Calculations on initially bare Ge(100), with buckled dimers (p(2×2)), after adsorbing 6.3 S per nm² (1.28 nm² cell) with r2SCAN+rVV10 (remark: a rebuilt layer, which a real surface needn't reach; from a provisional projection) yield a ⟨ICOHP⟩ of intact Ge–Ge back bonds, before modification, surface Ge sites taking up 2 added S of -5.05 eV and a mean ICOHP of the intact Ge–Ge back bonds after modification, for surface Ge bonded to 2 added S of -4.99 eV.